First-principles data

Formula & Symmetry & Theory & Density of electronic states at ε$_F$ [per eV per atom] \\
\hline
monoclinic Ga$_2$RhY$_8$ & C2/m & r2SCAN meta-GGA & 0.70 \\
hexagonal Pd$_2$ScZn$_3$ & P6/mmm & r2SCAN meta-GGA & 0.53 \\
tetragonal Ge$_2$Mg$_4$Sr & P4$_2$/mnm & r2SCAN meta-GGA & 0.33 \\
rhombohedral Ag$_2$BaGa$_2$Mg$_2$ & R$\bar{3}$m & r2SCAN meta-GGA & 0.57 \\
La2Sc3Ga4 & P21/c & r2SCAN meta-GGA & 0.60 \\
hexagonal Am$_2$Ge & P$\bar{6}$2m & r2SCAN meta-GGA & 0.81 \\
Sr2PtSn & P21/m & r2SCAN meta-GGA & 0.23 \\
MgRh4Sn3 & I4/mmm & r2SCAN meta-GGA & 0.44 \\
Ta6W5Mn & Immm & r2SCAN meta-GGA & 0.67 \\
trigonal Se$_4$Ta$_3$Te$_2$ & P3m1 & r2SCAN+rVV10 & 0.42 \\
Ca3Zn4Ge4 & Immm & r2SCAN meta-GGA & 0.15 \\
La2Ir5B2 & R-3m & r2SCAN meta-GGA & 0.29 \\
PrRu4Sb12 & Im-3 & r2SCAN meta-GGA & 0.49 \\
rhombohedral CP$_3$Sc$_8$Te$_3$ & R$\bar{3}$m & r2SCAN meta-GGA & 0.78 \\
EuNi9Si2 & I41/amd & r2SCAN meta-GGA & 1.08 \\
orthorhombic La$_2$PdSi & Amm2 & r2SCAN meta-GGA & 0.48 \\
BaSn2Bi & Cmcm & r2SCAN+rVV10 & 0.57 \\
trigonal AuLaPdSn & P$\bar{3}$m1 & r2SCAN meta-GGA & 0.65 \\
rhombohedral AgAu$_2$PtSc$_4$ & R$\bar{3}$m & r2SCAN meta-GGA & 0.62 \\
monoclinic CaCuZn$_{11}$ & C2/m & r2SCAN meta-GGA & 0.33 \\
Ca4MgAl2 & R-3m & r2SCAN meta-GGA & 0.73 \\
Y6MgTe8 & Fm-3m & r2SCAN+rVV10 & 0.28 \\
tetragonal As$_2$Co$_2$Pr & I4/mmm & r2SCAN meta-GGA & 0.42 \\
rhombohedral Au$_2$GeIn & R$\bar{3}$m & r2SCAN meta-GGA & 0.40 \\